Computed values

gaseous TaEt, name: ethyltantalum by binary-encounter-Bethe (BEB) theory on Hartree-Fock orbitals with an ωB97M-V threshold (remark: not checked against measurements; Hartree-Fock's electronic state may differ from DFT's) -> total electron impact ionisation cross-section at 8 eV 0.332 Å², total electron impact ionisation cross-section at 10 eV 1.33 Å², total electron impact ionisation cross-section at 12 eV 2.48 Å², total electron impact ionisation cross-section at 15 eV 4.11 Å², total electron impact ionisation cross-section at 20 eV 6.70 Å², total electron impact ionisation cross-section at 30 eV 9.77 Å²